Calculated properties

[optB88-vdW] ordered Hf0.5Ti2.5N2 (P-1), neutral V(Ti) defect (site 3 of 3), 30-atom supercell: DOS near EF (about ±0.4 eV) = 0.580 states/eV per atom
[HSE12s] Pd2SeS3 (P21), As substituting for Se, 1 in 4: DOS near EF (about ±0.4 eV) = 0.116 states/eV per atom
[r²SCAN] Ni4Co5 (I4/mmm), neutral V(Co) defect (next to 6 Co and 6 Ni), 27-atom supercell: DOS near EF (about ±0.4 eV) = 0.968 states/eV per atom, spin polarisation near the Fermi level = -72.29 %, net spin magnetization integrated over the cell = 34.57 Bohr magnetons, largest on-site spin moment = 2.055 Bohr magnetons
[BEEF-vdW] SnZn2Zr5 (Fmmm): DOS near EF (about ±0.4 eV) = 1.343 states/eV per atom